{"formula": "amorphous Hf68Ta26Zr6 oxide", "xc": "r2SCAN with HSE06's shift", "remark": "a learned potential made the glass", "theoretical Tauc gap [eV]": 4.871, "refractive index at 633 nm": 2.118}
{"formula": "amorphous Sn–Al–Mg–O (23.4 at.% Sn, 9.4 at.% Al, 3.2 at.% Mg and 64 at.% O)", "xc": "r2SCAN+rVV10", "remark": "a learned potential made the glass", "mean Born charge (Al) [e]": 2.96, "mean Born charge (Mg) [e]": 2.17, "mean Born charge (O) [e]": -2.02, "mean Born charge (Sn) [e]": 4.05}